Q: What does HSE06 on r2SCAN geometries give for Ge (Fd-3m) with Cd on 3.12% of the Ge sites (1.4×10²¹ cm⁻³) (periodic array of neutral dopants, at the undoped r2SCAN lattice, no spin-orbit coupling, conduction band edge taken at L) (remark: not checked against measurements; the band edge that is followed isn't the host's outermost in this method)?
A: The calculated band gap of the undoped host is 0.733 eV.